ordered Hf0.25Zr0.75O2 (No. 115), -1.5% biaxial strain in the (001) plane by PBE → volume 11 Å³/atom